Computed values

Within rev-vdW-DF2, Cu(CF2C(O)CHC(CF3)O) adsorbed on Al/Cu-terminated η2-CuAl(001) (axes b < c < a) (remark: this method missed its lab check) is found to have a formation energy referenced to solid Cu and gas-phase H$_2$O, CH$_4$, HF and H$_2$ of 7.52 eV.
Within r2SCAN+rVV10//rev-vdW-DF2, Al(N(CH$_3$)$_2$)3F on an Al-terminated D0₂₃-ZrAl$_3$(110) slab (remark: the same calculation in rev-vdW-DF2 missed its lab check) is found to have a formation energy referenced to solid Al and gas-phase CH$_4$, NH$_3$, HF and H$_2$ of 0.85 eV.
Within RPBE//rev-vdW-DF2, CH$_3$N adsorbed on the Al/Ru-terminated RuAl(110) surface (remark: the same calculation in rev-vdW-DF2 missed its lab check) is found to have a ΔE$_{form}$ with CH$_4$, NH$_3$ and H$_2$ gases as the energy reference of 1.01 eV.
Within HISS, interstitial O near the interface of SiO2 on Si(111) (0.4 Å into the Si from interface 2, bonded to 2 Si at charge 0, Fermi level at the VBM of Si, against O2 molecules) (remark: one site in one model; not checked against measurements) is found to have a formation energy (q = 0) of -3.85 eV.
SiClN(CH$_3$)$_2$ adsorbed on the Co/Si-terminated CoSi$_2$(110) surface was studied in rev-vdW-DF2 (remark: this method missed its lab check), where its formation energy against CH$_4$(g), NH$_3$(g), SiH$_4$(g), HCl(g) and H$_2$(g) equals -0.45 eV.
Within r2SCAN+rVV10//rev-vdW-DF2, HCO adsorbed on Ru(0001) precovered with 2.9 tmm per nm² (1.02 nm² cell, tmm: trimethylenemethane) (remark: the same calculation in rev-vdW-DF2 missed its lab check on clean surfaces; an adsorbed state may be short-lived) is found to have a ΔE$_{form}$ with CH$_4$, H$_2$O and H$_2$ gases as the energy reference of 1.52 eV and a change in adsorption energy relative to the clean surface (positive = weaker binding) of 0.29 eV.
Within r2SCAN, V_Ga near the Al$_2$SiO$_5$/GaN(0001) interface (3.5 Å into the GaN from interface 1, the Ga face, (0001), of GaN against Al2SiO5, at a site bonded to 4 N, Fermi level at the VBM of GaN, against α-Ga) (remark: one site in one model; not checked against measurements) is found to have a formation energy (q = 0) of 7.47 eV, a formation energy (q = -1) of 8.51 eV, a formation energy (q = -2) of 9.92 eV and a formation energy (q = -3) of 11.84 eV.
Within rev-vdW-DF2, Ni(tmeda) adsorbed on Si-terminated NiSi2(111) precovered with 5.2 Cl per nm² (1.15 nm² cell, tmeda: tetramethylethylenediamine) (remark: this method missed its lab check on clean surfaces) is found to have an energy of formation from Ni(s), CH$_4$(g), NH$_3$(g) and H$_2$(g) of 3.72 eV and a change in adsorption energy relative to the clean surface (positive = weaker binding) of -0.14 eV.
SiH$_3$ adsorbed on the I-precovered Si-terminated C54-TiSi$_2$(111) surface (6.6 I/nm²) (1.36 nm² cell) was studied in RPBE//rev-vdW-DF2 (remark: the same calculation in rev-vdW-DF2 missed its lab check on clean surfaces; the surface itself rearranges), where its ΔE$_{form}$ (ref. SiH$_4$(g) and H$_2$(g)) equals 0.86 eV and its change in adsorption energy relative to the clean surface (positive = weaker binding) equals 0.84 eV.
Within r2SCAN, interstitial H near the interface of Al2O3 on Ge(001) (0.2 Å into the Ge from interface 1, the upper (001) face of Ge against Al2O3, bonded to 1 O at charge +1, bonded to 1 Ge at charge -1, Fermi level at the VBM of Ge, against H2 molecules) (remark: one site in one model; not checked against measurements) is found to have a formation energy (q = -1) of 0.52 eV.
Within rev-vdW-DF2, Al(N(CH3)3) adsorbed on Al-terminated NiAl(100) (remark: this method missed its lab check) is found to have an energy of formation from Al(s), CH$_4$(g), NH$_3$(g) and H$_2$(g) of 0.90 eV.
Within r2SCAN, fluorine substituting for oxygen in amorphous indium gallium zinc oxide (In:Ga:Zn = 1:4:1) (at an O site originally bonded to Ga at 1.82 Å, Ga at 2.03 Å, Ga at 2.18 Å, In at 2.34 Å, Fermi level at the conduction band minimum, against ½F2 and ½O2) (remark: a learned potential made the glass; not checked against measurements; one site in one model) is found to have a defect formation energy, q = +1 of -0.38 eV and a defect formation energy, q = -1 of 0.44 eV.